DFT results

## Ta6Zr6PdPt3 [R3]
r²SCAN results
mean density of states in a window of roughly ±0.4 eV centred on EF: 0.653 states/eV per atom